Calculated properties

According to PBEsol+DMFT, CoTa8 (space group I4/mmm) has a calculated bandgap of 0.00 eV.
According to HSE06 hybrid DFT, As2Ba4NPZn2 (space group Pm) (-0.5% isotropic strain within the (001) plane) has a calculated bandgap of 1.16 eV.
According to GW (G0W0@r²SCAN), AgLi2InF6 (space group R3) has a calculated bandgap of 5.43 eV.
At the GW (G0W0@r²SCAN) level, rock-salt NY (-1.5% isotropic strain within the (111) plane) shows a calculated bandgap of 0.71 eV. When unstrained NY (Fm-3m) is measured, the band gap is 1.5 eV.
According to LDA+SOC, Xe (space group Im-3m) (pressurized to 2 GPa) has a calculated bandgap of 5.38 eV. When Xe (solid, Fm-3m) at ambient pressure is measured, the band gap is 9.32 eV (4.2 K, exciton absorption series limit).
According to HSE06+D3(BJ), Hf3S5Se5Ti2 (space group Cm) has a calculated bandgap of 0.69 eV.
At the HSE06 hybrid DFT level, Al5AsIn2P6 (space group R3m) shows a calculated bandgap of 1.94 eV.
At the r2SCAN meta-GGA level, GaAl4N2P3 (space group R3m) (+0.8% biaxial strain in the (10-10) plane) shows a calculated bandgap of 0.00 eV.
At the B1WC level, AgGaTe2 (space group P-4m2) shows a calculated bandgap of 0.55 eV. When AgGaTe2 (chalcopyrite, I-42d) is measured, the band gap is 1.31 eV (300 K, direct).
According to HSE06 hybrid DFT, In7Te10 (space group R32) (pressurized to 6 GPa) has a calculated bandgap of 1.52 eV.
According to HSE06 hybrid DFT, AsCd2PRb2 (space group P3m1) (using the Rb2Ge2PAs cell parameters) has a calculated bandgap of 0.00 eV.
According to r2SCAN meta-GGA, BaMnO4Pb (space group I4mm) (remark: doubtful) has a calculated bandgap of 0.28 eV.